Calculated properties

Formula	Case	Functional	Net spin moment of the cell [μB]	Largest spin moment on one atom [μB]
orthorhombic TaLaO4	Ta-site Cd, 1 in 4	DFT (PBEsol)	3	0.604